Calculated properties

When a V_O–H complex near the m-HfO2(001)/a-SiO2 interface (2.5 Å into the monoclinic HfO2 from interface 1) is calculated with HSE06 (remark: one site in one model; a nearby site is lower; a lower state of another sort isn't counted; not checked against measurements), the H binding energy at fixed charge state q = +1 (free-atom reference, positive = bound) is 3.61 eV and the binding energy (positive if bound) relative to a free H atom (Fermi level at mid-gap of monoclinic HfO2) is 2.85 eV.
We ran r²SCAN on C on N's site with added H near the interface of Al2O3 on GaN(0001) (4.1 Å into the GaN from interface 1, the Ga face, (0001), of GaN against Al2O3) (remark: one site in one model; not checked against measurements) and found that its H binding energy at fixed charge state q = +1 (free-atom reference, positive = bound) is 2.66 eV, its H binding energy at fixed charge state q = 0 (free-atom reference, positive = bound) is 3.21 eV, its H binding energy E_b (free-atom reference, E_F at the GaN VBM, positive = bound) is 3.21 eV, its H removal energy referenced to the free atom at E_F = (E_c + E_v)/2 of GaN (positive if bound) is 2.40 eV and its BE w.r.t. free H atom (positive = bound, E_F at GaN CB edge) is 1.22 eV.